[DD-r2SCAN] GaInO4Zn [P2/m], nearest-neighbor Si_Ga–V_O pair, ordered cations, at the O site with nearest neighbours 1 Ga + 3 In (d_avg = 2.15 Å), spin moment 0 μB in the +3 charge state and 1 μB in the +2 charge state (remark: one charge is never the lowest (negative U); the pair isn't bound at some charges; such values missed their lab check): Franck–Condon energy E_FC in final charge state +3, from the ground-state geometry of initial charge state +2 = 1.07 eV, Huang–Rhys factor in charge state +3, starting from the geometry of charge state +2 = 41, ħΩ (charge +3, +3/+2 configuration coordinate) = 22 meV, ħΩ (charge +2, +3/+2 configuration coordinate) = 20 meV, emission linewidth at 0 K for hole capture by the +2 charge state = 0.46 eV
[optB88-vdW//r2SCAN+rVV10] Cu(111) (clean surface), H2O adsorbed on a full inhibitor layer of acetic acid (bound by AcOH → C2H3O2* + ½ H2; 6.7 per nm²), A = 1.48 nm² per cell (remark: r2SCAN+rVV10 missed its lab check on layers' densities and losses; includes a rearrangement of the surface): non-dissociative adsorption energy (negative if bound) = -0.30 eV
[DFT-HSE06] wurtzite BeO [P63mc], P_i defect, in the lowest-lying minimum on its diffusion path (remark: a rival form or path lies close; not checked against measurements): relaxation volume for q = -1, E_F at the VBM = 25.0 Å3, relaxation volume at charge -1, Fermi level at the bottom of the conduction band = 17.0 Å3
[ωB97M-V//r2SCAN+rVV10] TiO2 (rutile, P4₂/mnm, clean (110) surface), reaction Ti(acac)3* + Hacac(g) → Ti(acac)4* + H* (on O) at a top Ti atom (originally bonded to 5 O), surface area of 1.15 nm² per cell (remark: not checked against measurements; a state may be metastable; crowded by its periodic images; sensitive to the slab's thickness): ΔE_uptake of the ligand = -0.24 eV